## Si2CN4 (Aea2), Zn on C's site
hybrid DFT (HSE06) results
remark: the host's gap may be too narrow
ε(1-/2-) − Ev: 2.96 eV
Ec − ε(1-/2-): 2.82 eV

## hexagonal La2O3, antimony incorporated on the lanthanum sublattice (SbLa), total magnetic moment 1 μB for q = -1 and 0 μB for q = -2, metastable configuration at q = -1
hybrid DFT (HSE06) results
remark: one charge is never the lowest (negative U)
ε(1-/2-) − Ev: 3.20 eV
Ec − ε(1-/2-): 2.04 eV

## HfZrO4 (P-1), rhodium incorporated on the zirconium sublattice (RhZr), ordered phase of the alloy
G₀W₀@r2SCAN + r2SCAN relaxation energies results
remark: less sure for a partly filled d or f shell; the host's gap may be too narrow; not converged with the cell's size; not checked against measurements
acceptor ionization energy (0/1-): 2.06 eV
ε(1-/3-) − Ev: 4.28 eV

## zincblende SiGe (F-43m), silicon vacancy next to boron incorporated on the silicon sublattice (VSi–BSi), ordered-alloy cell, N↑ − N↓ equivalent to 2 μB with defect charge -1 and 1 μB with defect charge -2
hybrid DFT (HSE06) results
remark: the spin is unsure; the pair isn't bound at some charges
ε(1-/2-) − Ev: 0.82 eV
Ec − ε(1-/2-): 0.27 eV

## anosovite-type Ta3N5, phosphorus incorporated on the nitrogen sublattice (PN), Wyckoff position 8f, coordinated by 4 Ta at 2.12 Å on average
DD-RSH-CAM results
ε(4+/2+) − Ev: 1.85 eV
Ec − ε(4+/2+): 0.46 eV
ε(2+/0) − Ev: 1.92 eV
Ec − ε(2+/0): 0.39 eV

## 3C-SiC, oxygen incorporated on the carbon sublattice (OC), total magnetization (μB): 0 for q = +2, 1 for q = +1
DFT (r2SCAN) results
remark: this method missed its lab check
ε(2+/1+) − Ev: 1.45 eV
Ec − ε(2+/1+): 0.28 eV

## wurtzite InN (P63mc), interstitial Ag
r2SCAN with HSE06 band edges + a hydrogenic model with r2SCAN's band mass results
remark: an unsure finite-size correction; a lower state may be missing; less sure for a partly filled d or f shell; this method missed its lab check
ε(1+/0) − Ev: 0.67 eV
donor ionization energy (1+/0): 0.01 eV

## one additional Co atom in an amorphous SiO2 network carrying one OH group per six Si atoms, mean over the most stable site of each cell
HSE06 on r2SCAN geometries results
remark: not checked against measurements; the glass is a bond-switching model
ε(2+/1+) − Ev: 3.40 eV
ε(1+/0) − Ev: 4.08 eV
acceptor ionization energy (0/1-): 6.00 eV

## V_Sn defect in a suspended 1T-SnSe2 monolayer
r2SCAN+rVV10 results
remark: the same atoms are lower as another defect; such values missed their lab check
ε(2+/0) − Ev: 0.19 eV
Ec − ε(2+/0): 0.91 eV
ε(+2/0) vs. vacuum: -6.14 eV

## C-type Sc2O3, titanium in an interstitial position (Ti_i)
hybrid DFT (HSE06) results
remark: a lower state may be missing; less sure for a partly filled d or f shell; the host's gap may be too narrow; this method missed its lab check
ε(4+/3+) − Ev: 2.48 eV
Ec − ε(4+/3+): 3.24 eV
ε(3+/2+) − Ev: 3.13 eV
Ec − ε(3+/2+): 2.58 eV
ε(2+/1+) − Ev: 4.31 eV
Ec − ε(2+/1+): 1.40 eV

## monoclinic Ga2O3, oxygen vacancy next to nitrogen incorporated on the oxygen sublattice (VO–NO), O sites with 4 Ga ligands, mean bond length 2.01 Å, and 4 Ga ligands, mean bond length 2.01 Å, net spin moment 1 μB when the charge is +2 and 0 μB when it is +1, metastable geometry at charge +2
DFT (r2SCAN) results
remark: this method missed its lab check
ε(2+/1+) − Ev: 0.25 eV
Ec − ε(2+/1+): 2.77 eV

## bixbyite In2O3, nitrogen incorporated on the oxygen sublattice (NO), total magnetization (μB): 1 for q = 0, 0 for q = -1
hybrid DFT (HSE06) results
acceptor ionization energy (0/1-): 1.92 eV
Ec − ε(0/1-): 0.68 eV

## B4C (Cm), silver in an interstitial position (Ag_i)
hybrid DFT (HSE06) results
remark: a lower state may be missing; less sure for a partly filled d or f shell; a charge may not be stable; the host's gap may be too narrow; the guest may have taken a host atom's site; this method missed its lab check
ε(1-/2-) − Ev: 3.20 eV
Ec − ε(1-/2-): 0.61 eV
ε(2-/3-) − Ev: 3.20 eV
Ec − ε(2-/3-): 0.61 eV

## MgZn3Se4 (P-43m), platinum incorporated on the magnesium sublattice (PtMg), ordered phase of the alloy
r2SCAN with HSE06 band edges results
remark: spin-orbit coupling matters here, and is left out; less sure for a partly filled d or f shell; a charge may not be stable; the host's gap may be too narrow
ε(2+/1+) − Ev: 0.06 eV
Ec − ε(2+/1+): 2.58 eV
ε(1-/2-) − Ev: 2.37 eV
Ec − ε(1-/2-): 0.27 eV

## CuAu-I ordered InGaAs2, rhenium incorporated on the gallium sublattice (ReGa), total magnetization (μB): 1 for q = +1, 0 for q = 0
DFT (r2SCAN) results
remark: one charge would lose its carrier to a band; this method missed its lab check
ε(1+/0) − Ev: 0.30 eV
donor ionization energy (1+/0): -0.01 eV

## Ge atom dissolved interstitially in amorphous Ta2O5, mean over the most stable site of each cell
PBEsol on r2SCAN geometries results
remark: not checked against measurements; a learned potential made the glass; a charge between them is left out, as it didn't stay on the guest
ε(4+/2+) − Ev: 1.79 eV

## stibnite Sb2S3, yttrium incorporated on the antimony sublattice (YSb), substitutional on Wyckoff letter c (multiplicity 4), sulfur coordination number 5, mean neighbour distance 2.70 Å
r2SCAN+rVV10 with HSE06 band edges results
remark: a lower state may be missing; the carriers may be the host's own; less sure for a partly filled d or f shell
ε(2+/0) − Ev: 0.37 eV
Ec − ε(2+/0): 1.46 eV
ε(0/2-) − Ev: 1.44 eV
Ec − ε(0/2-): 0.39 eV

## GaN, nitrogen vacancy next to cadmium incorporated on the gallium sublattice (VN–CdGa), most stable geometry for each charge state
DFT (r2SCAN) results
remark: not checked against measurements
ε(2+/0) − Ev: 0.06 eV
dε(+2/0)/dP, referenced to the VBM: -38 meV/GPa
pressure coefficient of the (+2/0) transition level relative to the conduction band, as depth below the CBM: 74 meV/GPa

## Ta adatom on free-standing monolayer 2H-WS2
r2SCAN+rVV10 + SOC results
remark: such values missed their lab check
ε(2+/1+) − Ev: -0.91 eV
Ec − ε(2+/1+): 2.62 eV
ε(+2/+1) vs. vacuum: -6.63 eV

## diamond-cubic Ge (Fd-3m), Al on Ge's site next to Ga on Ge's site, net spin 1 μB at charge -1 and 0 μB at charge -2
hybrid DFT (HSE06) results
remark: the pair isn't bound at some charges
ε(1-/2-) − Ev: 0.26 eV
Ec − ε(1-/2-): 0.53 eV

## Al4Sb3As (P-43m), ruthenium incorporated on the aluminum sublattice (RuAl), ordered phase of the alloy
DD-RSH-CAM results
remark: spin-orbit coupling matters here, and is left out; less sure for a partly filled d or f shell
ε(1+/0) − Ev: 0.35 eV
donor ionization energy (1+/0): 1.12 eV
acceptor ionization energy (0/1-): 0.98 eV
Ec − ε(0/1-): 0.50 eV

## monoclinic ZrO2 (P2_1/c), germanium incorporated on the zirconium sublattice next to carbon incorporated on the oxygen sublattice (GeZr–CO), most stable geometry for each charge state
hybrid DFT (HSE06) results
remark: not checked against measurements
ε(4+/2+) − Ev: 2.56 eV
dε(+4/+2)/dP, referenced to the VBM: -4 meV/GPa
pressure coefficient of the (+4/+2) transition level relative to the conduction band, as depth below the CBM: 0 meV/GPa

## AlN, manganese incorporated on the aluminum sublattice (MnAl), total magnetization (μB): 2 for q = +2, 3 for q = +1
DFT (r2SCAN) results
remark: this method missed its lab check
ε(2+/1+) − Ev: 0.60 eV
Ec − ε(2+/1+): 4.30 eV

## rhombohedral LaAlO3, niobium incorporated on the lanthanum sublattice (NbLa)
DD-RSH-CAM results
remark: less sure for a partly filled d or f shell; r2SCAN misplaces the host's 4f levels; the host's gap may be too wide
ε(2+/1+) − Ev: 3.28 eV
Ec − ε(2+/1+): 3.14 eV
ε(1+/0) − Ev: 3.99 eV
donor ionization energy (1+/0): 2.43 eV
acceptor ionization energy (0/1-): 5.74 eV
Ec − ε(0/1-): 0.67 eV